Calculated properties

At the LDA level, the (11-20) facet of L11 PdPt (8.4 Å film) (remark: doubtful: it includes the strain energy of another functional's geometry) shows a surface energy of 2.6 J m⁻².
According to PBE, L12 Pt3Ag (Pm-3m) has a DOS within ~0.4 eV of EF of 0.928 states/eV per atom, an intraband plasma frequency ωp (isotropic average) of 6.362 eV, a ⟨ρλ⟩ (orientational average) of 6.843 10⁻¹⁶ Ω m² and a mixing enthalpy (reference states: Pt and Ag, both in space group Fm-3m) of 32.88 meV atom⁻¹.
According to PET-OMAD-S (machine-learned potential), Ta2ZrC3 (Immm) has a volume of 11 Å³/atom.
At the MACE-MPA-0 (machine-learned potential) level, a neutral vacant Ga site (VGa) in AlGaPAs (Pmm2) (32-atom cell, from the pure elements) shows an E_form of 3.0 eV.
According to r²SCAN, vacancy-ordered double perovskite rubidium hexachloroplatinate (Fm-3m) has a formation energy per atom of -1.5 eV/atom. Experiment gives it a formation enthalpy of -1245.6 kJ/mol, or -1.4344 eV/atom (298 K).
According to PBE, VHfSi4 (Pm) has a DOS within ~0.4 eV of EF of 0.543 states/eV per atom.
At the LDA level, substitutional Ge on the P site (GeP) in Al3PAs2 (Imm2) (1 in 5) shows a length of lattice vector a of 3.955 angstrom, a lattice constant b of 11.80 angstrom, a length of lattice vector c of 5.607 angstrom, an average distance from the dopant site to its 4 nearest neighbors of 2.430 angstrom and an atomic volume change ΔΩ/Ω0 of 1.067 %.
At the SevenNet-l3i5 (machine-learned potential) level, Zr4CN3 (C2/m) shows a Hill-averaged shear modulus GH of 123.1 GPa, an E_VRH of 315.7 GPa and a ν (Hill average) of 0.282.
According to LDA, substitutional P on the N site (PN) (site 1 of 3) in Ti6CN5 (P-1) (1 in 10) has a DOS within ~0.4 eV of EF of 0.409 states/eV per atom.
According to PBE, Sb substituting for Te in a sheet of MoTe2 (12.5% Sb) (remark: doubtful) has a work function Φ of 4.7 eV.
At the r2SCAN+rVV10 level, Fe substituting for Al in In2AlGaP2As2 (Fmm2) (1 in 4) shows a theoretical maximum gap around the Fermi energy of 0.303 eV and a theoretical electronic gap between occupied and empty levels of 0.303 eV.
According to rigid-ion Morse (force field), SnGe2SiO8 (Pmmn) has a volume of 10 Å³/atom.